Computed values

Q: What does PBEsol give for P substituting for Ni at the (011) twin boundary in MnP-type NiSi (one solute atom per 0.66 nm²) (remark: not checked against measurements)?
A: The impurity segregation energy at the most favourable site with respect to a substitutional lattice site in bulk NiSi (negative = exothermic) is -0.42 eV.